Computed values

Ge2ZnO3 (P21/m) / HLE16 / electron effective mass m* 1.50 mₑ
orthorhombic Sr3BaO3 (Imm2), under biaxial strain of -1% in the (001) plane / PBEsol+D3(BJ) (remark: doubtful) / electron effective mass m* 0.32 mₑ
Pb5S2SeTe2 (I4mm), +1.6% biaxial strain in the (110) plane / LAK / electron effective mass m* 1.26 mₑ
orthorhombic VMgO3 (Cmcm) / vdW-DF2 (remark: doubtful) / electron effective mass m* 2.18 mₑ
triclinic C26H10F2N4S2 (P-1), at 4 GPa / r²SCAN+D3(BJ) (remark: doubtful: the cell isn't fully relaxed) / electron effective mass m* 0.78 mₑ
Cd2TaN3 (C2/m) / PBEsol (remark: doubtful) / electron effective mass m* 0.65 mₑ
trigonal Ga3Al3P2As4 (P3m1) / r2SCAN / electron effective mass m* 0.32 mₑ
Sc2H2IBr3 (P3m1) / rev-vdW-DF2 / electron effective mass m* 1.52 mₑ